First-principles data

rhodium orthophosphate (Imma), conduction electrons; r2SCAN + spin-orbit coupling; Seebeck coefficient S at T = 600 K and doping concentration 1e+18 cm⁻³: -729 μV/K; Seebeck coefficient S at T = 600 K and doping concentration 1e+19 cm⁻³: -531 μV/K; Seebeck coefficient S at T = 600 K and doping concentration 1e+20 cm⁻³: -332 μV/K; Seebeck coefficient S at T = 600 K and doping concentration 1e+21 cm⁻³: -133 μV/K
SrZnCl4 (I41/a), electrons; r2SCAN + spin-orbit coupling; Seebeck coefficient S at T = 600 K and doping concentration 1e+18 cm⁻³: -537 μV/K; Seebeck coefficient S at T = 600 K and doping concentration 1e+19 cm⁻³: -346 μV/K; Seebeck coefficient S at T = 600 K and doping concentration 1e+20 cm⁻³: -199 μV/K; Seebeck coefficient S at T = 600 K and doping concentration 1e+21 cm⁻³: -95 μV/K
tetragonal silver monoxide, conduction electrons; HSE06 + spin-orbit coupling; Seebeck coefficient S at T = 600 K and doping concentration 1e+18 cm⁻³: -681 μV/K; Seebeck coefficient S at T = 600 K and doping concentration 1e+19 cm⁻³: -488 μV/K; Seebeck coefficient S at T = 600 K and doping concentration 1e+20 cm⁻³: -291 μV/K; Seebeck coefficient S at T = 600 K and doping concentration 1e+21 cm⁻³: -108 μV/K
Ca₂ZrTiO₆ (P2₁/c), conduction electrons; r2SCAN + spin-orbit coupling; Seebeck coefficient S at T = 600 K and doping concentration 1e+18 cm⁻³: -746 μV/K; Seebeck coefficient S at T = 600 K and doping concentration 1e+19 cm⁻³: -548 μV/K; Seebeck coefficient S at T = 600 K and doping concentration 1e+20 cm⁻³: -354 μV/K; Seebeck coefficient S at T = 600 K and doping concentration 1e+21 cm⁻³: -172 μV/K
C₈H₈O₄Zn (P1̄), p-type carriers; HSE06 + spin-orbit coupling (remark: The holes are so heavy that they may hop rather than move in bands, which the calculation assumes); Seebeck coefficient S at T = 600 K and doping concentration 1e+18 cm⁻³: 748 μV/K; Seebeck coefficient S at T = 600 K and doping concentration 1e+19 cm⁻³: 549 μV/K; Seebeck coefficient S at T = 600 K and doping concentration 1e+20 cm⁻³: 350 μV/K; Seebeck coefficient S at T = 600 K and doping concentration 1e+21 cm⁻³: 142 μV/K
LaP2 (Cc), electrons; r2SCAN + spin-orbit coupling (remark: The undoped crystal's own electrons and holes change the coefficient by 10 μV/K or more up to 10¹⁸ per cm³ at 900 K, and the second set's often at heavier doping and lower temperature too. Those values hang on the gap, and on giving electrons and holes the same relaxation time. r2SCAN usually makes a gap too narrow. HSE06 gives these bands a gap of 1.02 eV); Seebeck coefficient S at T = 600 K and doping concentration 1e+18 cm⁻³: -532 μV/K; Seebeck coefficient S at T = 600 K and doping concentration 1e+19 cm⁻³: -338 μV/K; Seebeck coefficient S at T = 600 K and doping concentration 1e+20 cm⁻³: -161 μV/K; Seebeck coefficient S at T = 600 K and doping concentration 1e+21 cm⁻³: -62 μV/K
La₃RhO₆ (R3̄), conduction electrons; r2SCAN + spin-orbit coupling (remark: The electrons are so heavy that they may hop rather than move in bands, which the calculation assumes); Seebeck coefficient S at T = 600 K and doping concentration 1e+18 cm⁻³: -812 μV/K; Seebeck coefficient S at T = 600 K and doping concentration 1e+19 cm⁻³: -614 μV/K; Seebeck coefficient S at T = 600 K and doping concentration 1e+20 cm⁻³: -415 μV/K; Seebeck coefficient S at T = 600 K and doping concentration 1e+21 cm⁻³: -212 μV/K
VO2F (Pnma), electrons; r2SCAN + spin-orbit coupling; Seebeck coefficient S at T = 600 K and doping concentration 1e+18 cm⁻³: -802 μV/K; Seebeck coefficient S at T = 600 K and doping concentration 1e+19 cm⁻³: -604 μV/K; Seebeck coefficient S at T = 600 K and doping concentration 1e+20 cm⁻³: -406 μV/K; Seebeck coefficient S at T = 600 K and doping concentration 1e+21 cm⁻³: -216 μV/K
NiAs-type magnesium selenide (P6₃/mmc), conduction electrons; r2SCAN + spin-orbit coupling; Seebeck coefficient S at T = 600 K and doping concentration 1e+18 cm⁻³: -536 μV/K; Seebeck coefficient S at T = 600 K and doping concentration 1e+19 cm⁻³: -341 μV/K; Seebeck coefficient S at T = 600 K and doping concentration 1e+20 cm⁻³: -172 μV/K; Seebeck coefficient S at T = 600 K and doping concentration 1e+21 cm⁻³: -85 μV/K
YAg₃S₃ (R3̄), p-type carriers; r2SCAN + spin-orbit coupling; Seebeck coefficient S at T = 600 K and doping concentration 1e+18 cm⁻³: 704 μV/K; Seebeck coefficient S at T = 600 K and doping concentration 1e+19 cm⁻³: 506 μV/K; Seebeck coefficient S at T = 600 K and doping concentration 1e+20 cm⁻³: 311 μV/K; Seebeck coefficient S at T = 600 K and doping concentration 1e+21 cm⁻³: 128 μV/K
LaYO₂ (R3̄m), conduction electrons; HSE06 + spin-orbit coupling; Seebeck coefficient S at T = 600 K and doping concentration 1e+18 cm⁻³: -20 μV/K; Seebeck coefficient S at T = 600 K and doping concentration 1e+19 cm⁻³: -22 μV/K; Seebeck coefficient S at T = 600 K and doping concentration 1e+20 cm⁻³: -38 μV/K; Seebeck coefficient S at T = 600 K and doping concentration 1e+21 cm⁻³: -68 μV/K
double perovskite La₂MgPtO₆, p-type carriers; r2SCAN + spin-orbit coupling; Seebeck coefficient S at T = 600 K and doping concentration 1e+18 cm⁻³: 712 μV/K; Seebeck coefficient S at T = 600 K and doping concentration 1e+19 cm⁻³: 514 μV/K; Seebeck coefficient S at T = 600 K and doping concentration 1e+20 cm⁻³: 318 μV/K; Seebeck coefficient S at T = 600 K and doping concentration 1e+21 cm⁻³: 139 μV/K
LaGa3(BO3)4 (R32), holes; r2SCAN + spin-orbit coupling (remark: The holes are so heavy that they may hop rather than move in bands, which the calculation assumes); Seebeck coefficient S at T = 600 K and doping concentration 1e+18 cm⁻³: 792 μV/K; Seebeck coefficient S at T = 600 K and doping concentration 1e+19 cm⁻³: 593 μV/K; Seebeck coefficient S at T = 600 K and doping concentration 1e+20 cm⁻³: 395 μV/K; Seebeck coefficient S at T = 600 K and doping concentration 1e+21 cm⁻³: 192 μV/K
Cu2Al2SeS3 (C2), electrons; r2SCAN + spin-orbit coupling; Seebeck coefficient S at T = 600 K and doping concentration 1e+18 cm⁻³: -450 μV/K; Seebeck coefficient S at T = 600 K and doping concentration 1e+19 cm⁻³: -264 μV/K; Seebeck coefficient S at T = 600 K and doping concentration 1e+20 cm⁻³: -139 μV/K
Ca₃Ge₂P₄ (P2₁/c), p-type carriers; HSE06 + spin-orbit coupling; Seebeck coefficient S at T = 600 K and doping concentration 1e+18 cm⁻³: 524 μV/K; Seebeck coefficient S at T = 600 K and doping concentration 1e+19 cm⁻³: 328 μV/K; Seebeck coefficient S at T = 600 K and doping concentration 1e+20 cm⁻³: 147 μV/K; Seebeck coefficient S at T = 600 K and doping concentration 1e+21 cm⁻³: 66 μV/K
Rb₂(N₃)I (P4/mbm), p-type carriers; HSE06 + spin-orbit coupling; Seebeck coefficient S at T = 600 K and doping concentration 1e+18 cm⁻³: 759 μV/K; Seebeck coefficient S at T = 600 K and doping concentration 1e+19 cm⁻³: 561 μV/K; Seebeck coefficient S at T = 600 K and doping concentration 1e+20 cm⁻³: 365 μV/K; Seebeck coefficient S at T = 600 K and doping concentration 1e+21 cm⁻³: 177 μV/K
Tl3V5O14 (P31m), electrons; r2SCAN + spin-orbit coupling; Seebeck coefficient S at T = 600 K and doping concentration 1e+18 cm⁻³: -758 μV/K; Seebeck coefficient S at T = 600 K and doping concentration 1e+19 cm⁻³: -560 μV/K; Seebeck coefficient S at T = 600 K and doping concentration 1e+20 cm⁻³: -361 μV/K; Seebeck coefficient S at T = 600 K and doping concentration 1e+21 cm⁻³: -163 μV/K
Ag₂HfAs₂O₆ (C2/m), conduction electrons; HSE06 + spin-orbit coupling; Seebeck coefficient S at T = 600 K and doping concentration 1e+18 cm⁻³: -512 μV/K; Seebeck coefficient S at T = 600 K and doping concentration 1e+19 cm⁻³: -316 μV/K; Seebeck coefficient S at T = 600 K and doping concentration 1e+20 cm⁻³: -139 μV/K; Seebeck coefficient S at T = 600 K and doping concentration 1e+21 cm⁻³: -48 μV/K
Li₆MoN₄ (P4₂/nmc), conduction electrons; HSE06 + spin-orbit coupling; Seebeck coefficient S at T = 600 K and doping concentration 1e+18 cm⁻³: -720 μV/K; Seebeck coefficient S at T = 600 K and doping concentration 1e+19 cm⁻³: -522 μV/K; Seebeck coefficient S at T = 600 K and doping concentration 1e+20 cm⁻³: -326 μV/K; Seebeck coefficient S at T = 600 K and doping concentration 1e+21 cm⁻³: -148 μV/K
Na₂HPO₄·H₂O (P1̄), p-type carriers; r2SCAN + spin-orbit coupling (remark: The holes are so heavy that they may hop rather than move in bands, which the calculation assumes); Seebeck coefficient S at T = 600 K and doping concentration 1e+18 cm⁻³: 842 μV/K; Seebeck coefficient S at T = 600 K and doping concentration 1e+19 cm⁻³: 643 μV/K; Seebeck coefficient S at T = 600 K and doping concentration 1e+20 cm⁻³: 445 μV/K; Seebeck coefficient S at T = 600 K and doping concentration 1e+21 cm⁻³: 244 μV/K
lithium hexafluoroplatinate(IV) (P4₂/mnm), conduction electrons; r2SCAN + spin-orbit coupling; Seebeck coefficient S at T = 600 K and doping concentration 1e+18 cm⁻³: -820 μV/K; Seebeck coefficient S at T = 600 K and doping concentration 1e+19 cm⁻³: -621 μV/K; Seebeck coefficient S at T = 600 K and doping concentration 1e+20 cm⁻³: -423 μV/K; Seebeck coefficient S at T = 600 K and doping concentration 1e+21 cm⁻³: -222 μV/K
AgZn₂GaO₄ (I4̄2m), conduction electrons; HSE06 + spin-orbit coupling; Seebeck coefficient S at T = 600 K and doping concentration 1e+18 cm⁻³: -406 μV/K; Seebeck coefficient S at T = 600 K and doping concentration 1e+19 cm⁻³: -216 μV/K; Seebeck coefficient S at T = 600 K and doping concentration 1e+20 cm⁻³: -73 μV/K
HgIn₄P₄S (R3m), conduction electrons; r2SCAN + spin-orbit coupling; Seebeck coefficient S at T = 600 K and doping concentration 1e+18 cm⁻³: -272 μV/K; Seebeck coefficient S at T = 600 K and doping concentration 1e+19 cm⁻³: -113 μV/K
NaVO₂F₂ (P2₁), conduction electrons; HSE06 + spin-orbit coupling; Seebeck coefficient S at T = 600 K and doping concentration 1e+18 cm⁻³: -810 μV/K; Seebeck coefficient S at T = 600 K and doping concentration 1e+19 cm⁻³: -612 μV/K; Seebeck coefficient S at T = 600 K and doping concentration 1e+20 cm⁻³: -413 μV/K; Seebeck coefficient S at T = 600 K and doping concentration 1e+21 cm⁻³: -212 μV/K